Calculated properties

Crystal	System	Functional	Remark	Binding energy relative to interstitial F 4.7 Å into amorphous HfO2, bound positive, Fermi level at the amorphous HfO2 valence band edge [eV]	Eb (positive if bound) vs. interstitial F 4.7 Å into amorphous HfO2, EF at mid-gap of amorphous HfO2 [eV]
V_O with added F near the a-HfO2/a-SiO2 interface	d_int = 2.0 Å (in a-HfO2, from interface #1)	HSE06 hybrid DFT	one site in one model; the defect moves or rebonds away from this site; a lower structure may be missing; not checked against measurements	1.82	1.82